| crystal | space group | case | theory | remark | result |
|---|---|---|---|---|---|
| La3TlC | Pm-3m | r2SCAN structure | HSE06 hybrid DFT | - | areal ballistic conductance for transport normal to the (001) plane 0.153 ×10¹⁵ S/m²; areal ballistic conductance for transport normal to the (110) plane 0.152 ×10¹⁵ S/m²; areal ballistic conductance for transport normal to the (111) plane 0.153 ×10¹⁵ S/m² |
| orthorhombic scandium osmium boride (Sc2Os5B4) | Pbam | geometry optimized at the r²SCAN level, axis convention c < a < b | LAK | - | areal ballistic conductance for transport normal to the (111) plane 0.112 ×10¹⁵ S/m² |
| orthorhombic Hf2Al3 intermetallic | Fdd2 | geometry optimized at the r²SCAN level, axis convention c < a < b | HSE06 hybrid DFT | - | areal ballistic conductance for transport normal to the (001) plane 0.489 ×10¹⁵ S/m²; areal ballistic conductance for transport normal to the (100) plane 0.378 ×10¹⁵ S/m²; areal ballistic conductance for transport normal to the (010) plane 0.326 ×10¹⁵ S/m²; areal ballistic conductance for transport normal to the (110) plane 0.353 ×10¹⁵ S/m²; areal ballistic conductance for transport normal to the (101) plane 0.454 ×10¹⁵ S/m²; areal ballistic conductance for transport normal to the (011) plane 0.468 ×10¹⁵ S/m² |
| eta2-CuAl | - | - | r²SCAN + spin-orbit coupling | not checked against measurements | areal ballistic conductance for transport normal to the (001) plane 0.620 ×10¹⁵ S/m²; areal ballistic conductance for transport normal to the (100) plane 0.551 ×10¹⁵ S/m²; areal ballistic conductance for transport normal to the (010) plane 0.629 ×10¹⁵ S/m²; areal ballistic conductance for transport normal to the (110) plane 0.627 ×10¹⁵ S/m²; areal ballistic conductance for transport normal to the (101) plane 0.583 ×10¹⁵ S/m²; areal ballistic conductance for transport normal to the (011) plane 0.660 ×10¹⁵ S/m² |
| A15 Ta3Sn | - | structure optimized with r2SCAN | r²SCAN + spin-orbit coupling | - | areal ballistic conductance for transport normal to the (001) plane 0.645 ×10¹⁵ S/m²; areal ballistic conductance for transport normal to the (110) plane 0.687 ×10¹⁵ S/m²; areal ballistic conductance for transport normal to the (111) plane 0.695 ×10¹⁵ S/m² |
| CaPd2P2 | I4/mmm | r2SCAN structure | HSE06 hybrid DFT | - | areal ballistic conductance for transport normal to the (001) plane 0.648 ×10¹⁵ S/m²; areal ballistic conductance for transport normal to the (100) plane 0.485 ×10¹⁵ S/m²; areal ballistic conductance for transport normal to the (110) plane 0.497 ×10¹⁵ S/m²; areal ballistic conductance for transport normal to the (101) plane 0.532 ×10¹⁵ S/m²; areal ballistic conductance for transport normal to the (111) plane 0.512 ×10¹⁵ S/m² |
| hexagonal lanthanum aluminum iodide (La2Al2I) | P6_3/mmc | structure optimized with r2SCAN | HSE06 hybrid DFT | without dispersion, so weakly bound layers or chains may lie too far apart | areal ballistic conductance for transport normal to the (0001) plane 0.0919 ×10¹⁵ S/m²; areal ballistic conductance for transport normal to the (10-10) plane 0.294 ×10¹⁵ S/m²; areal ballistic conductance for transport normal to the (11-20) plane 0.300 ×10¹⁵ S/m²; areal ballistic conductance for transport normal to the (10-11) plane 0.289 ×10¹⁵ S/m² |
| tetragonal calcium indium nitride (Ca4In2N) | I4_1/amd | structure optimized with r2SCAN | HSE06 hybrid DFT | - | areal ballistic conductance for transport normal to the (001) plane 0.0449 ×10¹⁵ S/m²; areal ballistic conductance for transport normal to the (100) plane 0.220 ×10¹⁵ S/m²; areal ballistic conductance for transport normal to the (110) plane 0.232 ×10¹⁵ S/m²; areal ballistic conductance for transport normal to the (101) plane 0.219 ×10¹⁵ S/m²; areal ballistic conductance for transport normal to the (111) plane 0.231 ×10¹⁵ S/m² |
| B20 CoSi | P213 | - | TASK | not checked against measurements | areal ballistic conductance for transport normal to the (001) plane 0.0649 ×10¹⁵ S/m²; areal ballistic conductance for transport normal to the (110) plane 0.0657 ×10¹⁵ S/m²; areal ballistic conductance for transport normal to the (111) plane 0.0674 ×10¹⁵ S/m²; orientation-averaged ballistic conductance per unit area 0.0658 ×10¹⁵ S/m² |
| D024 ZrPt3 | P63/mmc | r2SCAN structure | LAK | - | areal ballistic conductance for transport normal to the (0001) plane 0.168 ×10¹⁵ S/m²; areal ballistic conductance for transport normal to the (10-10) plane 0.105 ×10¹⁵ S/m²; areal ballistic conductance for transport normal to the (11-20) plane 0.105 ×10¹⁵ S/m²; areal ballistic conductance for transport normal to the (10-11) plane 0.122 ×10¹⁵ S/m² |
| orthorhombic molybdenum cobalt boride (Mo3CoB3) | Cmcm | structure optimized with r2SCAN, axes chosen so that c > b > a | HSE06 hybrid DFT | - | areal ballistic conductance for transport normal to the (111) plane 0.458 ×10¹⁵ S/m² |
| tetragonal niobium cobalt phosphide (Nb4CoP) | P4/mcc | structure optimized with r2SCAN | HSE06 hybrid DFT | - | areal ballistic conductance for transport normal to the (001) plane 0.231 ×10¹⁵ S/m²; areal ballistic conductance for transport normal to the (100) plane 0.191 ×10¹⁵ S/m²; areal ballistic conductance for transport normal to the (110) plane 0.199 ×10¹⁵ S/m²; areal ballistic conductance for transport normal to the (101) plane 0.219 ×10¹⁵ S/m²; areal ballistic conductance for transport normal to the (111) plane 0.215 ×10¹⁵ S/m² |
| C49 HfGe2 | - | geometry optimized at the r²SCAN level, axis convention c < a < b | HSE06 hybrid DFT | - | areal ballistic conductance for transport normal to the (111) plane 0.375 ×10¹⁵ S/m² |
| orthorhombic yttrium nickel silicide (YNiSi3) | Cmmm | r²SCAN meta-GGA geometry, axes labelled b, c, a from longest to shortest | r²SCAN + spin-orbit coupling | - | areal ballistic conductance for transport normal to the (001) plane 0.433 ×10¹⁵ S/m²; areal ballistic conductance for transport normal to the (100) plane 0.462 ×10¹⁵ S/m²; areal ballistic conductance for transport normal to the (010) plane 0.214 ×10¹⁵ S/m²; areal ballistic conductance for transport normal to the (110) plane 0.456 ×10¹⁵ S/m²; areal ballistic conductance for transport normal to the (101) plane 0.421 ×10¹⁵ S/m²; areal ballistic conductance for transport normal to the (011) plane 0.428 ×10¹⁵ S/m² |
| B2 ScPd | - | - | DFT (PBEsol) | not checked against measurements | areal ballistic conductance for transport normal to the (001) plane 0.877 ×10¹⁵ S/m²; areal ballistic conductance for transport normal to the (110) plane 0.991 ×10¹⁵ S/m²; areal ballistic conductance for transport normal to the (111) plane 1.04 ×10¹⁵ S/m²; orientation-averaged ballistic conductance per unit area 0.987 ×10¹⁵ S/m² |
| orthorhombic hafnium palladium phosphide (Hf5Pd9P7) | Amm2 | r²SCAN meta-GGA geometry, axes labelled b, c, a from longest to shortest | r2SCAN meta-GGA | - | areal ballistic conductance for transport normal to the (001) plane 0.147 ×10¹⁵ S/m²; areal ballistic conductance for transport normal to the (100) plane 0.147 ×10¹⁵ S/m²; areal ballistic conductance for transport normal to the (010) plane 0.0900 ×10¹⁵ S/m²; areal ballistic conductance for transport normal to the (110) plane 0.146 ×10¹⁵ S/m²; areal ballistic conductance for transport normal to the (101) plane 0.161 ×10¹⁵ S/m²; areal ballistic conductance for transport normal to the (011) plane 0.147 ×10¹⁵ S/m² |
| hexagonal Ca5Pb3 intermetallic | P6_3/mcm | structure optimized with r2SCAN | LAK | - | areal ballistic conductance for transport normal to the (0001) plane 0.332 ×10¹⁵ S/m²; areal ballistic conductance for transport normal to the (10-10) plane 0.141 ×10¹⁵ S/m²; areal ballistic conductance for transport normal to the (11-20) plane 0.140 ×10¹⁵ S/m²; areal ballistic conductance for transport normal to the (10-11) plane 0.276 ×10¹⁵ S/m² |
| orthorhombic Mg2Pb intermetallic | Pnma | geometry optimized at the r²SCAN level, axis convention b < a < c | r²SCAN + spin-orbit coupling | - | areal ballistic conductance for transport normal to the (111) plane 0.249 ×10¹⁵ S/m² |
| orthorhombic scandium ruthenium carbide (Sc3RuC4) | Immm | structure optimized with r2SCAN, axes chosen so that c > b > a | DFT (PBEsol) | the lattice has imaginary phonons at 295 K in one or more functionals | areal ballistic conductance for transport normal to the (111) plane 0.379 ×10¹⁵ S/m² |
| orthorhombic RhGa3 intermetallic | Cmcm | r²SCAN meta-GGA geometry, axes labelled b, c, a from longest to shortest | DFT (PBEsol) | - | areal ballistic conductance for transport normal to the (001) plane 0.517 ×10¹⁵ S/m²; areal ballistic conductance for transport normal to the (100) plane 0.382 ×10¹⁵ S/m²; areal ballistic conductance for transport normal to the (010) plane 0.514 ×10¹⁵ S/m²; areal ballistic conductance for transport normal to the (110) plane 0.419 ×10¹⁵ S/m²; areal ballistic conductance for transport normal to the (101) plane 0.413 ×10¹⁵ S/m²; areal ballistic conductance for transport normal to the (011) plane 0.496 ×10¹⁵ S/m² |
| CrB-type TaB | - | - | HSE06 hybrid DFT | not checked against measurements | areal ballistic conductance for transport normal to the (111) plane 0.491 ×10¹⁵ S/m²; orientation-averaged ballistic conductance per unit area 0.510 ×10¹⁵ S/m² |
| B2 HfRu | Pm-3m | r2SCAN structure | r2SCAN meta-GGA | - | areal ballistic conductance for transport normal to the (001) plane 0.327 ×10¹⁵ S/m²; areal ballistic conductance for transport normal to the (110) plane 0.323 ×10¹⁵ S/m²; areal ballistic conductance for transport normal to the (111) plane 0.321 ×10¹⁵ S/m² |
| cubic palladium bismuth sulfide (Pd3Bi2S2) | I2_13 | structure optimized with r2SCAN | r2SCAN meta-GGA | - | areal ballistic conductance for transport normal to the (001) plane 0.251 ×10¹⁵ S/m²; areal ballistic conductance for transport normal to the (110) plane 0.253 ×10¹⁵ S/m²; areal ballistic conductance for transport normal to the (111) plane 0.259 ×10¹⁵ S/m² |
| cubic Zr3Au2Al intermetallic | Fd-3m | structure optimized with r2SCAN | DFT (PBEsol) | - | areal ballistic conductance for transport normal to the (001) plane 0.260 ×10¹⁵ S/m²; areal ballistic conductance for transport normal to the (110) plane 0.255 ×10¹⁵ S/m²; areal ballistic conductance for transport normal to the (111) plane 0.259 ×10¹⁵ S/m² |
| tetragonal SnP | - | structure optimized with r2SCAN | r²SCAN + spin-orbit coupling | - | areal ballistic conductance for transport normal to the (001) plane 0.219 ×10¹⁵ S/m²; areal ballistic conductance for transport normal to the (100) plane 0.775 ×10¹⁵ S/m²; areal ballistic conductance for transport normal to the (110) plane 0.671 ×10¹⁵ S/m²; areal ballistic conductance for transport normal to the (101) plane 0.660 ×10¹⁵ S/m²; areal ballistic conductance for transport normal to the (111) plane 0.626 ×10¹⁵ S/m² |
| orthorhombic lanthanum ruthenium germanide (La2Ru3Ge5) | Ibam | geometry optimized at the r²SCAN level, axis convention c < a < b | DFT (PBEsol) | - | areal ballistic conductance for transport normal to the (111) plane 0.116 ×10¹⁵ S/m² |
| hexagonal Au2InGa2 intermetallic | P6_3/mmc | structure optimized with r2SCAN | r2SCAN meta-GGA | - | areal ballistic conductance for transport normal to the (0001) plane 0.481 ×10¹⁵ S/m²; areal ballistic conductance for transport normal to the (10-10) plane 0.678 ×10¹⁵ S/m²; areal ballistic conductance for transport normal to the (11-20) plane 0.690 ×10¹⁵ S/m²; areal ballistic conductance for transport normal to the (10-11) plane 0.667 ×10¹⁵ S/m² |
| tetragonal SrNi4Sn2 intermetallic | I4/mcm | structure optimized with r2SCAN | r2SCAN meta-GGA | - | areal ballistic conductance for transport normal to the (001) plane 0.598 ×10¹⁵ S/m²; areal ballistic conductance for transport normal to the (100) plane 0.411 ×10¹⁵ S/m²; areal ballistic conductance for transport normal to the (110) plane 0.407 ×10¹⁵ S/m²; areal ballistic conductance for transport normal to the (101) plane 0.560 ×10¹⁵ S/m²; areal ballistic conductance for transport normal to the (111) plane 0.515 ×10¹⁵ S/m² |
| CaPtAl | Pnma | r2SCAN structure, axes b < a < c | HSE06 hybrid DFT | - | areal ballistic conductance for transport normal to the (111) plane 0.547 ×10¹⁵ S/m² |
| LaPtIn | P-62m | r2SCAN structure | HSE06 hybrid DFT | - | areal ballistic conductance for transport normal to the (0001) plane 0.521 ×10¹⁵ S/m²; areal ballistic conductance for transport normal to the (10-10) plane 0.325 ×10¹⁵ S/m²; areal ballistic conductance for transport normal to the (11-20) plane 0.322 ×10¹⁵ S/m²; areal ballistic conductance for transport normal to the (10-11) plane 0.488 ×10¹⁵ S/m² |
| orthorhombic zirconium copper germanide (ZrCuGe) | Pnma | geometry optimized at the r²SCAN level, axis convention b < a < c | LAK | - | areal ballistic conductance for transport normal to the (111) plane 0.359 ×10¹⁵ S/m² |
| hexagonal Laves phase ScOs2 | - | structure optimized with r2SCAN | LAK | - | areal ballistic conductance for transport normal to the (0001) plane 0.930 ×10¹⁵ S/m²; areal ballistic conductance for transport normal to the (10-10) plane 0.466 ×10¹⁵ S/m²; areal ballistic conductance for transport normal to the (11-20) plane 0.475 ×10¹⁵ S/m²; areal ballistic conductance for transport normal to the (10-11) plane 0.660 ×10¹⁵ S/m² |